DFT results

formula  space group  case  functional  remark  result
(100)-oriented MgNb2Ir2 surface  P4/mbm  film thickness 15.3 Å  HSEsol  -  DOS near EF (about ±0.2 eV) 0.605 states/eV per atom
TiPt2Cu  I4/mmm  -  PBEsol  -  DOS near EF (about ±0.2 eV) 0.430 states/eV per atom; average electron speed at the Fermi level 5.002 10⁵ m/s
Co  Fm-3m  (111) surface, 6.0 Å film  TM  -  DOS near EF (about ±0.2 eV) 1.182 states/eV per atom; spin polarization near the Fermi level -76.86 %; largest local spin magnetic moment μ_spin 1.815 μB
V2Se3  C2/m  two-dimensional (2D) nanosheet, number of layers: 2  r²SCAN  doubtful: the average over energy may be far from the value at the Fermi level itself, and can even change the other way  DOS near EF (about ±0.2 eV) 0.385 states/eV per atom
Ag4Sn  I4/m  -  PBEsol  -  DOS near EF (about ±0.2 eV) 0.264 states/eV per atom; Hill shear modulus 26.95 GPa; Hill Young's modulus EH 74.49 GPa; single-crystal elastic constant C11 135.2 GPa; single-crystal elastic constant C12 90.23 GPa; single-crystal elastic constant C13 92.58 GPa
(010)-oriented Mo2AsS2 surface  P21/m  film thickness 6.3 Å  r²SCAN  -  DOS near EF (about ±0.2 eV) 0.487 states/eV per atom
orthorhombic gersdorffite (NiAsS)  -  (010) face, film thickness 11.2 Å  LDA  -  DOS near EF (about ±0.2 eV) 0.598 states/eV per atom
(10-10)-oriented Fe5Sn surface  P-3m1  film thickness 3.5 Å  PBEsol  -  DOS near EF (about ±0.2 eV) 0.813 states/eV per atom; largest local spin magnetic moment μ_spin 2.759 μB
(11-20)-oriented Ba2Au2SnAs surface  P-6m2  film thickness 4.6 Å  PBEsol  -  DOS near EF (about ±0.2 eV) 0.650 states/eV per atom
(100)-oriented Ca2Pt2In surface  C2/c  film thickness 14.5 Å  optB88-vdW  -  DOS near EF (about ±0.2 eV) 0.482 states/eV per atom
AlCu  P21/m  (010) surface, 8.0 Å film  HSE12  -  DOS near EF (about ±0.2 eV) 0.243 states/eV per atom
(001)-oriented Au8InSn2 surface  C2/m  film thickness 6.4 Å  PBEsol  -  DOS near EF (about ±0.2 eV) 0.383 states/eV per atom
(110)-oriented NbW3Mo2 surface  Imma  film thickness 8.1 Å  MS0  -  DOS near EF (about ±0.2 eV) 0.756 states/eV per atom
(010)-oriented Ta2Se3 surface  P21/m  film thickness 6.7 Å  PBEsol  -  DOS near EF (about ±0.2 eV) 0.460 states/eV per atom
Sc5Pd4Al  P4/mmm  -  BEEF-vdW  -  DOS near EF (about ±0.2 eV) 0.678 states/eV per atom
(10-10)-oriented Mg3Y3IrZn2 surface  P-62m  film thickness 6.2 Å  PBEsol  -  DOS near EF (about ±0.2 eV) 1.065 states/eV per atom
TiTaO4  -  (010) film, about 11 Å thick (on the ordered crystal's own axes), with Se for the outermost O  PBEsol  -  DOS near EF (about ±0.2 eV) 0.379 states/eV per atom; spin polarization near the Fermi level 72.83 %; largest local spin magnetic moment μ_spin 0.578 μB
TiRu2Pt2Al3  P4mm  -  HSE06  -  DOS near EF (about ±0.2 eV) 0.215 states/eV per atom
Ni2AgCu5  Pmm2  -  r²SCAN  -  DOS near EF (about ±0.2 eV) 0.491 states/eV per atom
(11-20)-oriented ordered TaW0.5Mo0.5C2 surface  P3m1  film thickness 5.9 Å  r2SCAN+SOC  -  DOS near EF (about ±0.2 eV) 0.572 states/eV per atom
YSc3Ni4  R-3m  -  r2SCAN+rVV10  -  DOS near EF (about ±0.2 eV) 0.626 states/eV per atom
PtNi2Cu3  P3m1  (11-20) surface, 5.2 Å film  r²SCAN  -  DOS near EF (about ±0.2 eV) 0.628 states/eV per atom; spin polarization near the Fermi level -35.82 %; largest local spin magnetic moment μ_spin 1.098 μB
(010)-oriented CaMg5Cu2 surface  Immm  film thickness 4.1 Å  HSEsol  doubtful  DOS near EF (about ±0.2 eV) 0.674 states/eV per atom
AuAg3In  R3m  -  vdW-DF2  -  DOS near EF (about ±0.2 eV) 0.287 states/eV per atom
(101)-oriented ordered LaGa0.8Al0.2 surface  P4/mmm  film thickness 10.9 Å  HSE06  -  DOS near EF (about ±0.2 eV) 0.603 states/eV per atom
(110)-oriented FePd4 surface  I4/m  film thickness 12.9 Å  optPBE-vdW  -  DOS near EF (about ±0.2 eV) 0.978 states/eV per atom; spin polarization near the Fermi level -48.23 %; largest local spin magnetic moment μ_spin 3.243 μB
(010)-oriented ScTeSe surface  Cmcm  film thickness 21.7 Å  SOGGA  doubtful  DOS near EF (about ±0.2 eV) 0.611 states/eV per atom
(110)-oriented post-perovskite CaIrO3 surface  -  film thickness 6.0 Å  GAM  -  DOS near EF (about ±0.2 eV) 0.426 states/eV per atom; spin polarization near the Fermi level 18.37 %
WCuAl  P3112  -  BLYP  -  DOS near EF (about ±0.2 eV) 0.636 states/eV per atom
(110)-oriented Ca4YSe5 surface  I4/mmm  film thickness 11.6 Å  HSE06  -  DOS near EF (about ±0.2 eV) 0.142 states/eV per atom
(100)-oriented PtAu surface  P4/nmm  film thickness 11.2 Å  HSE06  -  DOS near EF (about ±0.2 eV) 0.432 states/eV per atom
(100)-oriented La2Pd4P3 surface  I-4m2  film thickness 6.2 Å  r2SCAN+SOC  -  DOS near EF (about ±0.2 eV) 0.431 states/eV per atom